Calculated properties

[r²SCAN+U+rVV10] CsBa₂VCl₈ (P2/m): minimum V–Cl interatomic distance = 2.37 angstrom, minimum Ba–Cl interatomic distance = 2.93 angstrom, minimum Cs–Cl interatomic distance = 3.63 angstrom
[r2SCAN meta-GGA] WC-type HfS (P6̄m2): minimum Hf–S interatomic distance = 2.61 angstrom
[r²SCAN+U] Cd₂Co₃O₈ (P1̄): minimum Co–O interatomic distance = 1.78 angstrom, minimum Cd–O interatomic distance = 2.20 angstrom
[r2SCAN meta-GGA] HoFe₂B₂ (I4/mmm): minimum Fe–B interatomic distance = 2.12 angstrom, minimum Ho–B interatomic distance = 2.72 angstrom
[r²SCAN+rVV10] Ba3Pd2Sb4 (C2/m): minimum Pd–Sb interatomic distance = 2.65 angstrom, minimum Ba–Sb interatomic distance = 3.52 angstrom
[r²SCAN+rVV10] Sr₂Ca₃Bi₄ (P2₁/c): Bi–Bi nearest-neighbor distance = 3.07 angstrom, minimum Ca–Bi interatomic distance = 3.13 angstrom, minimum Sr–Bi interatomic distance = 3.35 angstrom
[r2SCAN meta-GGA] Ba₃YMg₄ (P4/mmm): Mg–Mg nearest-neighbor distance = 3.29 angstrom, minimum Y–Mg interatomic distance = 3.36 angstrom, minimum Ba–Mg interatomic distance = 3.74 angstrom
[r2SCAN meta-GGA] K₂Zn₃SiAs₄ (C222): minimum Si–As interatomic distance = 2.41 angstrom, minimum Zn–As interatomic distance = 2.52 angstrom, minimum K–As interatomic distance = 3.46 angstrom